According to TASK, BaBiCa2PbSSb (space group I4mm) has a mean electron mass of 0.40 m_e.
At the r²SCAN+rVV10 level, BiSb2GaSe6 (space group Cm) shows a mean electron mass of 0.30 m_e.
At the DFT (r2SCAN) level, Mg5SSe2Te2 (space group Cm) shows a mean electron mass of 0.23 m_e.
At the DFT (LDA) level, Ga2AlBAs4 (space group Cm) shows a mean electron mass of 0.30 m_e.
At the DFT (r2SCAN) level, Hg2Mg2STe3 (space group Pm) shows a mean electron mass of 0.12 m_e.
At the rSCAN level, PdTl2Cl6 (palladium thallium chloride) (space group Fm-3m) shows a mean electron mass of 0.74 m_e.
According to r²SCAN+D3(BJ), Al5GaIn2S4Se3Te (space group Cm) (remark: doubtful) has a mean electron mass of 0.47 m_e.
According to PBEsol+D3(BJ), a two-dimensional structure of InGaS3 (indium gallium sulfide) (space group Cmc2_1) (2-layer) has a mean electron mass of 0.26 m_e.
According to r²SCAN+D3(BJ), SSb6Se6Te2 (space group Cm) has a mean electron mass of 0.23 m_e.
At the r²SCAN+D3(BJ)-ATM+SOC level, LuPo6Rb3Sc2 (space group C2/m) (remark: doubtful: the gap is so narrow that the bands may be inverted) shows a mean electron mass of 0.60 m_e.
According to DFT (PBEsol), Br5Cs2ITh (space group I4mm) has a mean electron mass of 1.41 m_e.
According to WC, bismuth selenide chloride (space group Pnma) has a mean electron mass of 0.36 m_e.